DFT results

Al(CH3CH(CH2)CH3)3Cl → Al(CH3CH(CH2)CH3)3 + Cl (all species adsorbed, Al3Ta(110), Al termination)
functional: rev-vdW-DF2
Al-Cl distance in the transition state (breaking bond): 3.62 Å
magnitude of the transition state's imaginary frequency (rigid slab): 18 cm-1
net Bader charge on the adsorbate in the transition state: -0.96 e
zero-point correction to the forward barrier: 0.00 eV